Simulation summary

Crystal  Symmetry  expt.  Method  Result
MnTiS₄  C2/m  -  r2SCAN+rVV10 shifted to the HSE06 gap  refractive index at long wavelengths 3.84; electronic permittivity 14.7; refractive index at 589 nm 3.70; birefringence at long wavelengths 1.139; birefringence at 589 nm 0.382; onset of direct absorption at 1 per μm 1.03 eV
Li₈NpSe₆  R3̄  -  r2SCAN shifted to the HSE06 gap  refractive index at long wavelengths 2.22; electronic permittivity 4.93; refractive index at 589 nm 2.35; birefringence at long wavelengths 0.029; birefringence at 589 nm 0.044; onset of direct absorption at 1 per μm 2.68 eV
NaHgReO4  Cmcm  -  r2SCAN+rVV10 shifted to the HSE06 gap  refractive index at long wavelengths 1.97; electronic permittivity 3.89; refractive index at 589 nm 2.05; birefringence at long wavelengths 0.057; birefringence at 589 nm 0.074; Abbe number 18
Eu₂GeB₂O₈  Pbcn  -  r2SCAN shifted to the HSE06 gap  refractive index at long wavelengths 1.89; electronic permittivity 3.56; refractive index at 589 nm 1.95; birefringence at long wavelengths 0.103; birefringence at 589 nm 0.129; Abbe number 14
PaI₂Br₂  Pbam  -  r2SCAN+rVV10 shifted to the HSE06 gap  refractive index at long wavelengths 2.18; electronic permittivity 4.76; refractive index at 589 nm 2.74; birefringence at long wavelengths 0.635; birefringence at 589 nm 1.808; onset of direct absorption at 1 per μm 2.34 eV
AgBSe₂  C2/m  -  r2SCAN+rVV10 shifted to the HSE06 gap  refractive index at long wavelengths 2.42; electronic permittivity 5.88; refractive index at 589 nm 2.65; birefringence at long wavelengths 0.362; birefringence at 589 nm 0.490; onset of direct absorption at 1 per μm 2.46 eV
Co(PF₆)₂  P1̄  -  r2SCAN+U+rVV10 shifted to the HSE06 gap  refractive index at long wavelengths 1.44; electronic permittivity 2.07; refractive index at 589 nm 1.44; birefringence at long wavelengths 0.001; birefringence at 589 nm 0.001; Abbe number 110
C₈H₁₂MnN₂O₄S  Pmc2₁  -  r2SCAN+rVV10 shifted to the HSE06 gap  refractive index at long wavelengths 1.66; electronic permittivity 2.75; refractive index at 589 nm 1.68; birefringence at long wavelengths 0.085; birefringence at 589 nm 0.093; Abbe number 44
Cr₃TeI₆Br  P3m1  -  r2SCAN+U+rVV10 shifted to the HSE06 gap  refractive index at long wavelengths 2.66; electronic permittivity 7.05; refractive index at 589 nm 3.27; birefringence at long wavelengths 0.128; birefringence at 589 nm 0.136; onset of direct absorption at 1 per μm 1.75 eV
FeCr2O4  I41/amd  FeCr2O4 (chromite, Fd-3m): refractive index 2.16 (at 589 nm)  r2SCAN+U shifted to the HSE06 gap  refractive index at long wavelengths 2.18; electronic permittivity 4.77; refractive index at 589 nm 2.29; birefringence at long wavelengths 0.069; birefringence at 589 nm 0.121; onset of direct absorption at 1 per μm 2.74 eV
K₅AuSb₂  R3̄m  -  r2SCAN+rVV10 shifted to the HSE06 gap  refractive index at long wavelengths 2.55; electronic permittivity 6.52; refractive index at 589 nm 3.38; birefringence at long wavelengths 0.679; birefringence at 589 nm 1.684; onset of direct absorption at 1 per μm 2.01 eV
ordered Sr₀.₅Ca₀.₅HfO₃  Pmc2₁  -  r2SCAN shifted to the HSE06 gap  refractive index at long wavelengths 1.95; electronic permittivity 3.82; refractive index at 589 nm 1.98; birefringence at long wavelengths 0.012; birefringence at 589 nm 0.013; Abbe number 45